Calculated properties

At the HSE06 level, the complex formed by a N dopant on an As site and a H interstitial (N_As–Hᵢ) in gallium arsenide (GaAs) (charge 0, spin 1/2, about C3v symmetry, nucleus: H with 1 N at 1.04 Å, part of the defect, 2.19 Å from the atom with the most spin) shows a principal ¹H hyperfine value (smallest in size) of 15.6 MHz, a principal ¹H hyperfine value (middle in size) of -50.2 MHz and a principal ¹H hyperfine value (largest in size) of -50.2 MHz.

At the HSE06 level, Be on Al's site next to interstitial H in wurtzite AlN in P63mc (charge -1, spin 1/2, about Cs symmetry, nucleus: H with 3 Al at 1.94 to 2.05 Å and 3 N at 2.01 to 2.14 Å, part of the defect and with the most spin) (remark: this charge is never the stable one) shows a principal ¹H hyperfine value (smallest in size) of 1102 MHz, a principal ¹H hyperfine value (middle in size) of 1103 MHz and a principal ¹H hyperfine value (largest in size) of 1108 MHz.

According to HSE06, the complex formed by a N-on-B antisite defect and a H interstitial (N_B–Hᵢ) in hexagonal boron nitride (at the measured lattice, charge 0, spin 1/2, about Cs symmetry, nucleus: H with 1 N at 1.00 Å, part of the defect, 1.99 Å from the atom with the most spin) has a principal ¹H hyperfine value (smallest in size) of 1.09 MHz, a principal ¹H hyperfine value (middle in size) of -2.59 MHz and a principal ¹H hyperfine value (largest in size) of 19.3 MHz.

At the HSE06 level, a vacancy of Ga next to interstitial H in zinc-blende GaP in F-43m (charge 0, spin 1, about C3v symmetry, nucleus: H with 1 P at 1.41 Å, part of the defect, 2.86 Å from the atom with the most spin) shows a principal ¹H hyperfine value (smallest in size) of -0.04 MHz, a principal ¹H hyperfine value (middle in size) of -0.04 MHz and a principal ¹H hyperfine value (largest in size) of 1.89 MHz.